Calculated properties

compound; symmetry; case; functional; mean nearest-neighbour distance [Å]; film thickness (nucleus to nucleus) [Å]; smallest interatomic separation [Å]
magnesium germanium nitride (11-20) surface; P3m1, trigonal; film 6.5 angstroms in thickness; DFT-PBE; 1.862; 5.262; 1.743